Computed values

Calculations on HfTi₂SiO₈ (Cmm2, #35) with rMS-RPBEl yield a directionally averaged hole effective mass (harmonic mean) of 2.153 m_0.
Calculations on RaCoO₆At (P312, #149) with LDA yield a directionally averaged hole effective mass (harmonic mean) of 4.215 m_0.
With vdW-DF2, we obtain for Mg₂Cd₂ZnS₅ (Imm2, #44) a directionally averaged hole effective mass (harmonic mean) of 0.539 m_0.
Calculations on an ultrathin sheet of CdAt₂ (R-3m, #166) (1 layer) with rVV10 yield a directionally averaged hole effective mass (harmonic mean) of 0.570 m_0.
Calculations on Ga2Te2S3 (C2/m) with rev-vdW-DF2 yield a directionally averaged hole effective mass (harmonic mean) of 0.193 m_0, a Hill-averaged shear modulus G_H of 12.22 GPa, a modulus of elasticity (Hill average) of 30.85 GPa, a highest phonon frequency at q = 0 for the cell used in the calculation of 317.1 cm^-1 and a ν (Hill average) of 0.263.
With rSCAN, we obtain for AlIn₂Ga₃PAs₅ (R3, #146) a directionally averaged hole effective mass (harmonic mean) of 0.156 m_0.
With HISS+SOC, we obtain for BaSrW2O8 (I-4m2) (remark: doubtful) a directionally averaged hole effective mass (harmonic mean) of 2.585 m_0.
With LDA, we obtain for Na₄H₄ClF₇ (Cm, #8) (remark: doubtful) a directionally averaged hole effective mass (harmonic mean) of 5.532 m_0.
With PBEsol, we obtain for Bi₃SbS₆ (Cmc2₁, #36) a directionally averaged hole effective mass (harmonic mean) of 0.808 m_0.
Calculations on Ba₂SnSiS₆ (C2, #5) with PBEsol yield a directionally averaged hole effective mass (harmonic mean) of 1.145 m_0 and a median of the optical transition energies of 5.825 eV.
With r²SCAN, we obtain for Cu₄In₄SeS₇ (Imm2, #44) (remark: doubtful: the gap is so narrow that the bands may be inverted) a directionally averaged hole effective mass (harmonic mean) of 0.283 m_0.
Calculations on Hf2TiO6 (P42/mnm) with r²SCAN yield a directionally averaged hole effective mass (harmonic mean) of 2.146 m_0.
With HSE06, we obtain for orthorhombic perovskite MgTiO₃ a directionally averaged hole effective mass (harmonic mean) of 0.721 m_0.
With GLLB-SC, we obtain for SnGeSe₂S₂ (P1, #1) a directionally averaged hole effective mass (harmonic mean) of 0.619 m_0.
Calculations on Mg₂AgInS₄ (Cm, #8) with r²SCAN (remark: doubtful) yield a directionally averaged hole effective mass (harmonic mean) of 0.942 m_0.
With LDA, we obtain for Zr₂S₃Se (C2/m, #12) a directionally averaged hole effective mass (harmonic mean) of 0.275 m_0.
With rev-vdW-DF2, we obtain for Sn₂PtSe₆ (P-31m, #162) a directionally averaged hole effective mass (harmonic mean) of 0.202 m_0, a Hill-averaged shear modulus G_H of 18.10 GPa, a modulus of elasticity (Hill average) of 45.71 GPa, a C11 of 111.3 GPa, a C12 of 27.99 GPa and a C13 of 16.96 GPa.
With PBEsol, we obtain for Na₂ReI₆ (P-31m, #162) (remark: not the ground state; doubtful) a directionally averaged hole effective mass (harmonic mean) of 1.264 m_0.
Calculations on Cd₅Se₃Te₂ (Imm2, #44) with r²SCAN yield a directionally averaged hole effective mass (harmonic mean) of 0.242 m_0.
Calculations on SrMg₅Se₂S₄ (C2, #5) with SCAN+rVV10 yield a directionally averaged hole effective mass (harmonic mean) of 0.539 m_0.
Calculations on CaMg₅As₄ (P-3m1, #164) with PBEsol+D3(BJ) yield a directionally averaged hole effective mass (harmonic mean) of 0.193 m_0.
Calculations on an ultrathin sheet of Ag₂CdP₂S₆ (C2/c, #15) (2 layers) with r2SCAN+D3(BJ) (remark: doubtful) yield a directionally averaged hole effective mass (harmonic mean) of 1.065 m_0.
Calculations on SnPt₂Se₆ (P-31m, #162) with MVS yield a directionally averaged hole effective mass (harmonic mean) of 0.700 m_0.
Calculations on Al₈P₅BiAs₂ (Pm, #6) with r²SCAN yield a directionally averaged hole effective mass (harmonic mean) of 0.323 m_0 and an enthalpy of mixing ΔH_mix from the Pm end members Al₈P₅As₃ and Al₈P₅Bi₃ of 10.22 meV/atom.
Calculations on AlInB₆N₆P₂ (C2, #5) with r2SCAN+D3(BJ) (remark: doubtful) yield a directionally averaged hole effective mass (harmonic mean) of 2.277 m_0.
With vdW-DF3-opt2, we obtain for Na2HgF4 (C2/m) (remark: doubtful) a directionally averaged hole effective mass (harmonic mean) of 2.917 m_0.
Calculations on Be₂Zn₂Te₃S (Cm, #8) with PBEsol yield a directionally averaged hole effective mass (harmonic mean) of 0.265 m_0, a Hill-averaged shear modulus G_H of 30.73 GPa, a modulus of elasticity (Hill average) of 78.53 GPa, a highest phonon frequency at q = 0 for the cell used in the calculation of 483.0 cm^-1, an enthalpy of mixing ΔH_mix from the R3m end members BeZnTe₂ and BeZnS₂ of 79.10 meV/atom and a ν (Hill average) of 0.278.
Calculations on gamma-H₄NBr (P4/nmm, #129) with r2SCAN+D3(BJ) yield a directionally averaged hole effective mass (harmonic mean) of 2.599 m_0.
With r²SCAN, we obtain for CdHgZn₆Te₃Se₅ (Cm, #8) a directionally averaged hole effective mass (harmonic mean) of 0.297 m_0 and an enthalpy of mixing ΔH_mix from the Cm end members CdHgZn₆Te₈ and CdHgZn₆Se₈ of 25.54 meV/atom.
Calculations on SrBi₂HfSO₅ (P1, #1) with PBEsol yield a directionally averaged hole effective mass (harmonic mean) of 0.885 m_0.
Calculations on Bi5SbS3Te6 (Cm) with rVV10 yield a directionally averaged hole effective mass (harmonic mean) of 0.292 m_0.
With PBEsol, we obtain for CsZnAgS₂ (Cmme, #67) (remark: doubtful) a directionally averaged hole effective mass (harmonic mean) of 1.039 m_0.